Simulation summary

Formula  Symmetry  Functional  Remark  Mixing energy relative to ScCdInC2 and ScCdGaC2 in the P-4m2 structure [meV atom⁻¹]
Sc2Cd2InGaC4  I-42m  DFT (r2SCAN)  doubtful: the cell and its end members may not have kept one structure  -3.864